Calculated properties

According to r2SCAN+rVV10, SnBr2 (Pnnm) has an E_hull (compound itself excluded from the hull) of 55 meV/atom. At the r2SCAN+rVV10 level, CdPoO3 (Cc) shows an E_hull (compound itself excluded from the hull) of 26 meV/atom. At the r2SCAN level, ordered Zr0.5Ti0.5O2 (P2/c) shows an E_hull (compound itself excluded from the hull) of 5 meV/atom. According to r2SCAN, NaV2F6 (P4_2/mnm) has an E_hull (compound itself excluded from the hull) of -23 meV/atom and an electronic density of states at the Fermi level N(E_F) of 0.32 per eV per atom. According to r2SCAN, TaPt2 (I4/mmm) has an E_hull (compound itself excluded from the hull) of -61 meV/atom and an electronic density of states at the Fermi level N(E_F) of 0.38 per eV per atom. At the r2SCAN+U level, Ni2OF3 (Amm2) shows an E_hull (compound itself excluded from the hull) of 100 meV/atom. According to r2SCAN, SrCdPF (P4/nmm) has an E_hull (compound itself excluded from the hull) of 39 meV/atom. According to r2SCAN, Sm4Fe3PdO12 (P2_1/c) has an E_hull (compound itself excluded from the hull) of 28 meV/atom.